First-principles data

Formula & Symmetry & System & Functional & ¹⁷O A-tensor eigenvalue of smallest magnitude [MHz] & Intermediate-magnitude principal value of the ¹⁷O hyperfine tensor [MHz] & ¹⁷O A-tensor eigenvalue of largest magnitude [MHz] & Core contribution to the ¹⁷O Fermi contact term [MHz] \\
\hline
alpha-quartz SiO₂ & No. 154 & Fe-on-Si substitution, charge -1, spin 5/2, about C2 symmetry, nucleus: O with 2 Si at 1.61 to 1.63 Å, 4.31 Å from the atom with the most spin, mean of 2 alike & DFT-HSE06 & -0.07 & -0.11 & -0.88 & 0.13 \\